First-principles data

PET-MAD-S 1.6+D3(BJ) (machine-learned potential) run on HfSSe [P3m1] finished: elastic tensor component C44 = 9.63 GPa
PBEsol run on Ti5SiN8 [F-43m], +2% biaxial strain in the (001) plane, other dimensions held finished: calculated minimum direct band gap = 0.320 eV
PBE+D3(BJ) run on Mo2VReS8 [Pmm2], +2% biaxial strain in the (010) plane finished: DOS near E_F (about ±0.4 eV) = 0.404 states/eV per atom, E_strain = 8.853 meV per atom, mean in-plane stress σ_∥ (positive = tensile) = 4.374 GPa
PBE run on Co2Ni2CuPd [P3m1], uniaxial [0001] strain of -1% finished: total magnetic moment per atom = 0.83 μ_B/atom